Relaxed structures from a DFT study of WF6 adsorbed on bare tetragonal SrTiO3(001), TiO2-ended

They can include metastable forms and reference structures, such as a clean host or a free molecule. Learned potentials proposed many of the starting structures, and made any amorphous part.

A slab (F6O64Sr16Ti24W), relaxed in r2SCAN+rVV10 with the first 40 atoms held:
111
Lattice="11.0046 0 0 0 11.0046 0 0 0 29" pbc="T T F"
O 1.368 1.44 5.019
O 4.113 1.425 5.011
O 6.871 1.44 5.019
O 9.615 1.425 5.011
O 1.376 4.192 5.007
O 4.133 4.176 5
O 6.878 4.192 5.007
O 9.636 4.176 5
O 1.368 6.943 5.019
O 4.113 6.928 5.011
O 6.871 6.943 5.019
O 9.615 6.928 5.011
O 1.376 9.694 5.007
O 4.133 9.679 5
O 6.878 9.694 5.007
O 9.636 9.679 5
Ti 2.747 2.672 5.094
Ti 8.249 2.672 5.094
Ti 5.495 5.42 5.092
Ti 10.997 5.42 5.092
Ti 2.747 8.175 5.094
Ti 8.249 8.175 5.094
Ti 5.495 10.922 5.092
Ti 10.997 10.922 5.092
Sr -0.001 2.709 6.84
Sr 5.502 2.709 6.84
Sr 2.739 5.46 6.839
Sr 8.241 5.46 6.839
Sr -0.001 8.211 6.84
Sr 5.502 8.211 6.84
Sr 2.739 10.963 6.839
Sr 8.241 10.963 6.839
O 5.492 0.015 6.94
O 10.994 0.015 6.94
O 2.755 2.787 6.94
O 8.258 2.787 6.94
O 5.492 5.518 6.94
O 10.994 5.518 6.94
O 2.755 8.29 6.94
O 8.258 8.29 6.94
O 4.229 1.497 8.827
O 6.97 6.827 8.844
O 9.722 7.003 8.844
O 1.456 1.308 8.872
O 6.974 1.315 8.884
O 9.725 1.492 8.865
Ti 8.241 2.672 8.886
O 6.792 4.068 8.927
O 4.04 4.248 8.936
O 9.542 4.248 8.891
Ti 5.472 5.438 8.897
Ti 10.974 5.436 8.881
O 1.459 6.82 8.864
O 4.212 6.997 8.866
Ti 2.739 8.184 8.884
Ti 8.249 8.177 8.882
O 1.288 9.569 8.913
O 4.034 9.743 8.928
O 9.536 9.747 8.907
Ti 10.982 10.945 8.885
Ti 2.755 2.659 8.955
O 1.29 4.075 8.977
O 6.789 9.582 8.989
Ti 5.463 10.952 8.95
O 10.994 0.03 10.843
O 8.318 2.735 10.831
O 5.545 5.622 10.829
O 10.94 5.604 10.843
O 2.752 8.21 10.845
O 8.313 8.17 10.849
O 5.411 0.154 10.892
O 2.838 2.605 10.868
Sr 5.471 2.725 10.92
Sr 10.968 2.708 10.904
Sr 8.188 5.444 10.879
Sr 2.703 5.493 10.878
Sr 5.465 8.203 10.909
Sr 10.987 8.254 10.899
Sr 2.707 10.959 10.924
Sr 8.234 10.979 10.901
O 4.104 4.187 12.522
O 1.344 4.136 12.646
O 1.474 1.367 12.74
O 6.956 1.377 12.722
Ti 8.169 2.732 12.679
O 6.901 4.114 12.666
Ti 5.38 5.466 12.687
Ti 10.895 5.504 12.672
Ti 8.248 8.126 12.683
Ti 2.651 8.218 12.695
O 1.404 9.609 12.743
O 6.899 9.606 12.655
O 4.145 9.699 12.697
O 9.644 9.664 12.748
Ti 10.905 10.989 12.696
O 9.712 1.405 12.791
Ti 2.553 2.823 12.819
O 9.651 4.178 12.76
O 1.425 6.864 12.782
O 4.191 6.903 12.806
O 6.95 6.886 12.803
Ti 5.581 10.804 12.806
O 9.688 6.927 12.859
O 4.343 1.62 13.361
F 5.501 0.018 14.78
F 2.831 2.867 14.769
F 5.172 3.622 14.825
W 4.623 1.849 15.174
F 3.364 0.591 15.689
F 6.329 1.82 15.893
F 4.121 2.573 16.816

A slab (F6O64Sr16Ti24W), relaxed in r2SCAN+rVV10 with the first 40 atoms held:
111
Lattice="11.0046 0 0 0 11.0046 0 0 0 29" pbc="T T F"
O 1.368 1.44 5.019
O 4.113 1.425 5.011
O 6.871 1.44 5.019
O 9.615 1.425 5.011
O 1.376 4.192 5.007
O 4.133 4.176 5
O 6.878 4.192 5.007
O 9.636 4.176 5
O 1.368 6.943 5.019
O 4.113 6.928 5.011
O 6.871 6.943 5.019
O 9.615 6.928 5.011
O 1.376 9.694 5.007
O 4.133 9.679 5
O 6.878 9.694 5.007
O 9.636 9.679 5
Ti 2.747 2.672 5.094
Ti 8.249 2.672 5.094
Ti 5.495 5.42 5.092
Ti 10.997 5.42 5.092
Ti 2.747 8.175 5.094
Ti 8.249 8.175 5.094
Ti 5.495 10.922 5.092
Ti 10.997 10.922 5.092
Sr -0.001 2.709 6.84
Sr 5.502 2.709 6.84
Sr 2.739 5.46 6.839
Sr 8.241 5.46 6.839
Sr -0.001 8.211 6.84
Sr 5.502 8.211 6.84
Sr 2.739 10.963 6.839
Sr 8.241 10.963 6.839
O 5.492 0.015 6.94
O 10.994 0.015 6.94
O 2.755 2.787 6.94
O 8.258 2.787 6.94
O 5.492 5.518 6.94
O 10.994 5.518 6.94
O 2.755 8.29 6.94
O 8.258 8.29 6.94
O 6.774 4.056 8.846
O 1.275 9.552 8.83
O 1.471 1.315 8.917
O 6.976 1.31 8.869
O 4.223 1.502 8.904
Ti 2.741 2.683 8.897
Ti 8.24 2.682 8.881
O 1.272 4.059 8.87
O 4.028 4.267 8.874
O 9.526 4.254 8.896
Ti 5.488 5.426 8.881
Ti 10.987 5.434 8.884
O 1.471 6.806 8.912
O 6.972 6.81 8.879
O 9.726 7.002 8.909
Ti 2.731 8.198 8.949
Ti 8.25 8.193 8.885
O 6.776 9.555 8.875
O 4.027 9.762 8.908
O 9.515 9.752 8.898
Ti 5.478 10.928 8.885
O 9.716 1.498 8.961
O 4.215 7.011 8.976
Ti 10.998 10.913 8.953
O 5.571 0.011 10.83
O 8.181 2.832 10.842
O 2.793 2.854 10.829
O 5.575 5.444 10.848
O 0.015 5.477 10.846
O 8.24 8.266 10.843
Sr 5.454 2.704 10.886
Sr 10.975 2.751 10.88
Sr 2.722 5.45 10.905
Sr 8.245 5.504 10.902
Sr 5.503 8.237 10.908
Sr 10.982 8.216 10.919
O 2.657 8.396 10.892
O 0.089 10.874 10.868
Sr 2.722 10.978 10.934
Sr 8.218 10.966 10.893
O 1.344 1.45 12.531
O 4.141 1.354 12.675
O 9.587 1.374 12.651
Ti 2.635 2.715 12.691
Ti 8.149 2.753 12.673
Ti 5.507 5.383 12.682
Ti 10.914 5.473 12.694
O 4.142 6.844 12.66
O 9.654 6.849 12.747
O 1.389 6.96 12.713
Ti 8.163 8.241 12.697
O 4.224 9.622 12.709
O 9.745 9.61 12.733
Ti 5.425 10.992 12.678
Ti 10.807 0.074 12.818
O 6.89 1.446 12.781
O 4.222 4.126 12.788
O 9.699 4.103 12.766
O 1.462 4.166 12.802
O 6.96 4.197 12.848
O 6.888 6.932 12.769
Ti 2.835 8.051 12.808
O 6.979 9.676 12.778
O 1.61 9.891 13.355
F 0.083 0.113 14.77
F 2.406 0.897 14.83
F 2.768 8.287 14.781
W 1.885 10.117 15.168
F 0.632 8.852 15.678
F 3.604 10.11 15.855
F 1.392 10.823 16.819

A slab (F6O64Sr16Ti24W), relaxed in r2SCAN+rVV10 with the first 40 atoms held:
111
Lattice="11.0046 0 0 0 11.0046 0 0 0 29" pbc="T T F"
O 1.368 1.44 5.019
O 4.113 1.425 5.011
O 6.871 1.44 5.019
O 9.615 1.425 5.011
O 1.376 4.192 5.007
O 4.133 4.176 5
O 6.878 4.192 5.007
O 9.636 4.176 5
O 1.368 6.943 5.019
O 4.113 6.928 5.011
O 6.871 6.943 5.019
O 9.615 6.928 5.011
O 1.376 9.694 5.007
O 4.133 9.679 5
O 6.878 9.694 5.007
O 9.636 9.679 5
Ti 2.747 2.672 5.094
Ti 8.249 2.672 5.094
Ti 5.495 5.42 5.092
Ti 10.997 5.42 5.092
Ti 2.747 8.175 5.094
Ti 8.249 8.175 5.094
Ti 5.495 10.922 5.092
Ti 10.997 10.922 5.092
Sr -0.001 2.709 6.84
Sr 5.502 2.709 6.84
Sr 2.739 5.46 6.839
Sr 8.241 5.46 6.839
Sr -0.001 8.211 6.84
Sr 5.502 8.211 6.84
Sr 2.739 10.963 6.839
Sr 8.241 10.963 6.839
O 5.492 0.015 6.94
O 10.994 0.015 6.94
O 2.755 2.787 6.94
O 8.258 2.787 6.94
O 5.492 5.518 6.94
O 10.994 5.518 6.94
O 2.755 8.29 6.94
O 8.258 8.29 6.94
O 4.237 1.515 8.829
O 9.736 7.018 8.847
O 1.474 1.298 8.886
O 6.989 1.306 8.882
O 9.735 1.512 8.875
Ti 2.757 2.659 8.942
Ti 8.245 2.673 8.883
O 6.776 4.056 8.903
O 4.022 4.261 8.923
O 9.53 4.265 8.896
Ti 5.473 5.431 8.886
Ti 10.983 5.436 8.885
O 1.476 6.799 8.854
O 6.982 6.811 8.864
O 4.229 7.007 8.873
Ti 2.744 8.182 8.893
Ti 8.256 8.175 8.882
O 1.268 9.555 8.915
O 4.014 9.755 8.929
O 9.52 9.764 8.901
Ti 10.984 10.939 8.889
O 1.277 4.057 8.978
O 6.774 9.567 8.981
Ti 5.463 10.945 8.958
O 10.976 0.035 10.842
O 8.282 2.765 10.836
O 5.533 5.555 10.833
O 10.955 5.606 10.845
O 2.733 8.186 10.839
O 8.322 8.183 10.847
O 5.416 0.153 10.873
O 2.858 2.626 10.886
Sr 5.485 2.732 10.892
Sr 10.952 2.719 10.917
Sr 8.2 5.443 10.892
Sr 2.724 5.494 10.9
Sr 5.477 8.188 10.903
Sr 10.997 8.254 10.909
Sr 8.226 10.982 10.895
Sr 2.727 10.976 10.954
O 4.213 9.596 12.607
O 1.377 1.421 12.744
O 6.857 1.416 12.689
Ti 8.138 2.72 12.687
O 4.191 4.079 12.654
O 1.391 4.173 12.655
Ti 5.402 5.468 12.685
Ti 10.899 5.506 12.677
Ti 8.251 8.139 12.678
Ti 2.655 8.239 12.698
O 1.427 9.639 12.711
O 6.942 9.629 12.66
Ti 10.896 11.002 12.692
O 9.631 1.373 12.782
Ti 2.564 2.832 12.798
O 6.934 4.142 12.751
O 9.686 4.155 12.751
O 4.165 6.837 12.787
O 1.411 6.893 12.796
O 6.927 6.901 12.777
O 9.669 9.638 12.758
Ti 5.584 10.794 12.812
O 9.667 6.904 12.853
O 4.01 1.223 13.398
F 5.568 0.009 14.763
F 2.893 2.871 14.757
F 3.17 10.364 14.97
W 3.832 1.093 15.242
F 5.116 2.377 15.614
F 2.24 1.23 16.176
F 4.471 0.4 16.848

A slab (F6O64Sr16Ti24W), relaxed in r2SCAN+rVV10 with the first 40 atoms held:
111
Lattice="11.0046 0 0 0 11.0046 0 0 0 29" pbc="T T F"
O 1.368 1.44 5.019
O 4.113 1.425 5.011
O 6.871 1.44 5.019
O 9.615 1.425 5.011
O 1.376 4.192 5.007
O 4.133 4.176 5
O 6.878 4.192 5.007
O 9.636 4.176 5
O 1.368 6.943 5.019
O 4.113 6.928 5.011
O 6.871 6.943 5.019
O 9.615 6.928 5.011
O 1.376 9.694 5.007
O 4.133 9.679 5
O 6.878 9.694 5.007
O 9.636 9.679 5
Ti 2.747 2.672 5.094
Ti 8.249 2.672 5.094
Ti 5.495 5.42 5.092
Ti 10.997 5.42 5.092
Ti 2.747 8.175 5.094
Ti 8.249 8.175 5.094
Ti 5.495 10.922 5.092
Ti 10.997 10.922 5.092
Sr -0.001 2.709 6.84
Sr 5.502 2.709 6.84
Sr 2.739 5.46 6.839
Sr 8.241 5.46 6.839
Sr -0.001 8.211 6.84
Sr 5.502 8.211 6.84
Sr 2.739 10.963 6.839
Sr 8.241 10.963 6.839
O 5.492 0.015 6.94
O 10.994 0.015 6.94
O 2.755 2.787 6.94
O 8.258 2.787 6.94
O 5.492 5.518 6.94
O 10.994 5.518 6.94
O 2.755 8.29 6.94
O 8.258 8.29 6.94
O 1.496 1.284 8.892
O 6.997 1.287 8.869
O 4.254 1.494 8.891
O 9.744 1.498 8.898
Ti 2.702 2.708 8.946
Ti 8.214 2.704 8.89
O 1.287 4.046 8.903
O 6.793 4.046 8.898
O 9.54 4.245 8.915
O 4.048 4.251 8.928
Ti 5.449 5.475 8.879
Ti 10.955 5.46 8.89
O 1.494 6.788 8.868
O 6.999 6.789 8.859
O 4.249 6.997 8.882
O 9.743 6.998 8.888
Ti 2.694 8.219 8.887
Ti 8.207 8.21 8.878
O 1.291 9.535 8.899
O 6.792 9.54 8.889
O 4.038 9.748 8.923
O 9.536 9.74 8.931
Ti 5.442 10.979 8.887
Ti 10.95 10.975 8.946
O 5.552 0.005 10.838
O 8.236 2.736 10.844
O 0.018 5.542 10.843
O 2.765 8.212 10.839
O 0.017 0.004 10.862
Sr 2.692 0.011 10.941
O 2.764 2.739 10.861
Sr 5.476 2.748 10.899
Sr 2.707 5.52 10.905
Sr 8.231 5.474 10.901
O 5.549 5.553 10.852
O 8.225 8.21 10.854
Sr 10.965 8.242 10.907
Sr 5.44 8.287 10.883
Sr 8.199 11.001 10.912
Sr 10.994 2.724 10.966
Ti 5.394 0.014 12.685
O 9.663 1.332 12.726
F 1.393 1.369 12.71
O 4.143 1.351 12.696
Ti 8.152 2.747 12.692
O 1.435 4.109 12.717
O 9.68 4.113 12.728
Ti 10.905 5.506 12.69
Ti 5.498 5.605 12.68
Ti 8.147 8.248 12.684
Ti 2.645 8.265 12.688
O 1.412 9.625 12.695
O 4.173 9.618 12.731
O 6.912 1.367 12.79
Ti 2.837 2.941 12.809
O 4.182 4.124 12.751
O 6.916 4.109 12.763
O 6.916 6.845 12.834
O 1.422 6.879 12.789
O 4.179 6.852 12.78
O 9.662 6.857 12.776
O 6.922 9.594 12.773
O 9.636 9.582 12.753
Ti 10.816 10.918 12.81
F 0.208 0.116 14.771
F 2.639 2.552 14.769
F 2.587 0.174 15.261
O 0.176 2.583 15.336
W 1.316 1.441 15.848
F 0.476 0.542 17.213
F 2.217 2.28 17.211

A slab (F6O64Sr16Ti24W), relaxed in r2SCAN+rVV10 with the first 40 atoms held:
111
Lattice="11.0046 0 0 0 11.0046 0 0 0 29" pbc="T T F"
O 1.368 1.44 5.019
O 4.113 1.425 5.011
O 6.871 1.44 5.019
O 9.615 1.425 5.011
O 1.376 4.192 5.007
O 4.133 4.176 5
O 6.878 4.192 5.007
O 9.636 4.176 5
O 1.368 6.943 5.019
O 4.113 6.928 5.011
O 6.871 6.943 5.019
O 9.615 6.928 5.011
O 1.376 9.694 5.007
O 4.133 9.679 5
O 6.878 9.694 5.007
O 9.636 9.679 5
Ti 2.747 2.672 5.094
Ti 8.249 2.672 5.094
Ti 5.495 5.42 5.092
Ti 10.997 5.42 5.092
Ti 2.747 8.175 5.094
Ti 8.249 8.175 5.094
Ti 5.495 10.922 5.092
Ti 10.997 10.922 5.092
Sr -0.001 2.709 6.84
Sr 5.502 2.709 6.84
Sr 2.739 5.46 6.839
Sr 8.241 5.46 6.839
Sr -0.001 8.211 6.84
Sr 5.502 8.211 6.84
Sr 2.739 10.963 6.839
Sr 8.241 10.963 6.839
O 5.492 0.015 6.94
O 10.994 0.015 6.94
O 2.755 2.787 6.94
O 8.258 2.787 6.94
O 5.492 5.518 6.94
O 10.994 5.518 6.94
O 2.755 8.29 6.94
O 8.258 8.29 6.94
O 1.486 1.293 8.898
O 6.989 1.3 8.874
O 4.247 1.511 8.89
O 9.739 1.515 8.899
Ti 2.739 2.682 8.946
Ti 8.252 2.679 8.89
O 1.267 4.051 8.903
O 6.771 4.056 8.898
O 4.025 4.271 8.923
O 9.518 4.265 8.906
Ti 5.477 5.441 8.878
Ti 10.982 5.429 8.89
O 1.481 6.796 8.873
O 6.985 6.802 8.866
O 4.236 7.016 8.88
O 9.732 7.015 8.89
Ti 2.729 8.19 8.887
Ti 8.241 8.188 8.878
O 1.272 9.541 8.897
O 6.772 9.55 8.886
O 4.018 9.767 8.924
O 9.515 9.76 8.925
Ti 5.47 10.947 8.887
Ti 10.981 10.94 8.946
O 5.549 0.009 10.839
O 8.241 2.751 10.843
O 0.006 5.537 10.843
O 2.76 8.216 10.84
O 0.013 0 10.864
Sr 2.701 0.002 10.943
O 2.768 2.746 10.862
Sr 5.487 2.736 10.905
Sr 2.716 5.513 10.907
Sr 8.238 5.47 10.902
O 5.535 5.553 10.852
O 8.225 8.226 10.854
Sr 10.978 8.233 10.912
Sr 5.451 8.276 10.884
Sr 8.208 10.996 10.915
Sr 0.003 2.714 10.969
Ti 5.396 0.007 12.686
O 4.144 1.347 12.701
O 9.664 1.331 12.725
F 1.401 1.364 12.706
Ti 8.156 2.748 12.692
O 1.438 4.109 12.716
O 9.687 4.109 12.745
Ti 10.908 5.504 12.69
Ti 5.499 5.602 12.68
Ti 8.151 8.249 12.684
Ti 2.65 8.263 12.689
O 1.418 9.625 12.701
O 4.18 9.612 12.72
O 6.915 1.372 12.784
Ti 2.841 2.939 12.811
O 4.186 4.12 12.758
O 6.92 4.115 12.763
O 4.176 6.85 12.784
O 6.913 6.85 12.823
O 1.421 6.878 12.784
O 9.659 6.855 12.774
O 6.926 9.599 12.778
O 9.641 9.579 12.761
Ti 10.819 10.917 12.812
F 0.229 0.108 14.773
F 2.649 2.536 14.771
O 2.705 0.062 15.304
F 0.288 2.472 15.318
W 1.569 1.191 15.852
F 0.698 0.321 17.216
F 2.434 2.068 17.215
